Computed values

compound	space group	functional	result
Yb4Ge3Si	Pmm2	r2SCAN meta-GGA	interband part of Im ε(ω) at a photon energy of 0.5 eV 46; interband part of Im ε(ω) at a photon energy of 0.75 eV 31; interband part of Im ε(ω) at a photon energy of 1 eV 20; interband part of Im ε(ω) at a photon energy of 1.25 eV 13; interband part of Im ε(ω) at a photon energy of 1.5 eV 10; interband part of Im ε(ω) at a photon energy of 2 eV 9.3
NbCuZnGa	Pmmm, No. 47	r2SCAN meta-GGA	interband part of Im ε(ω) at a photon energy of 3 eV 15; interband part of Im ε(ω) at a photon energy of 5 eV 12
Sr2Ir2GaSn3	Cm, No. 8	r2SCAN meta-GGA	interband part of Im ε(ω) at a photon energy of 0.5 eV 44; interband part of Im ε(ω) at a photon energy of 0.75 eV 34; interband part of Im ε(ω) at a photon energy of 1 eV 24; interband part of Im ε(ω) at a photon energy of 1.25 eV 18; interband part of Im ε(ω) at a photon energy of 1.5 eV 18; interband part of Im ε(ω) at a photon energy of 2 eV 12
BaHg4	I4/mmm, No. 139	r2SCAN meta-GGA	interband part of Im ε(ω) at a photon energy of 0.5 eV 62; interband part of Im ε(ω) at a photon energy of 0.75 eV 27; interband part of Im ε(ω) at a photon energy of 1 eV 29; interband part of Im ε(ω) at a photon energy of 1.25 eV 32; interband part of Im ε(ω) at a photon energy of 1.5 eV 33; interband part of Im ε(ω) at a photon energy of 2 eV 20